Computed values

| Formula | Space group | Case | Theory | Remark | Computed band gap [eV] |
|---|---|---|---|---|---|
| SrPdRuGe2(100) surface | #119 | t_film = 4.2 Å | HSE06 hybrid DFT | - | 0.0 |
| V2Ni3(001) surface | #63 | t_film = 6.1 Å | HSE06 hybrid DFT | - | 0.0 |
| AuSn2Sb | R-3m | (11-20) surface, 8.4 Å film | r2SCAN+SOC | - | 0.0 |
| BaBe2N2(101) surface | #140 | t_film = 9.3 Å | r2SCAN+rVV10 | - | 1.8 |
| CdHg3S4 | Amm2 | - | mBJ | - | 1.2 |
| Hf2Nb2C3 | #2 | - | DFT (PBEsol) | - | 0.0 |
| FrLi2As | - | film with its surfaces parallel to the (010) planes, thickness t ≈ 14 Å (ordered-cell indices), Na substitution at the outermost Li sites | DFT (PBEsol) | doubtful: the gap is so narrow that the bands may be crossed or inverted | 0.1 |
| Mn3Co5Ni2(110) surface | #123 | t_film = 3.4 Å | HSE06 hybrid DFT | not the ground state | 0.0 |
| MoPt3Cu2 | P4/mmm | (101) surface, 10.7 Å film | vdW-DF | - | 0.0 |
| α-CsReO4 | I41/amd | (001) surface, 7.3 Å film | HSE06@PBE | - | 6.0 |
| SrCaAg(110) surface | #12 | t_film = 12.1 Å | r2SCAN+D3(BJ) | - | 0.0 |
| PdPtCuAl | #69 | - | HSEsol | - | 0.0 |
| YScCS(11-20) surface | #160 | t_film = 5.3 Å | r2SCAN meta-GGA | - | 0.4 |
| Cu3BiS4 | #31 | - | HSE06 hybrid DFT | - | 0.0 |
| Ca3Sn | P63/mmc | (10-10) surface, 12.3 Å film | HSE06 hybrid DFT | - | 0.0 |
| SrPd4Si2 | P42/mnm | (001) surface, 9.4 Å film | DFT (PBEsol) | - | 0.0 |
| orthorhombic palladium monogermanide | - | - | HISS | - | 0.0 |
| SrHN | Pnma | - | DFT (PBEsol) | - | 1.9 |
| ScHfTaO6(100) surface | #102 | t_film = 7.2 Å | HSEsol | - | 5.0 |
| Ba4Sr4Ca5(100) surface | #87 | t_film = 22.2 Å | vdW-DF2 | - | 0.0 |
| Pd5Ag2 | C2/c | - | DFT (PBEsol) | - | 0.0 |
| Sn2PtS6 | #148 | - | sX-LDA | - | 2.0 |
| Cu2HgSiS2Se2(110) surface | #42 | t_film = 13.9 Å | HSE06 hybrid DFT | - | 0.8 |
| LaNiGeN(100) surface | #129 | t_film = 7.6 Å | HSE06 hybrid DFT | - | 0.0 |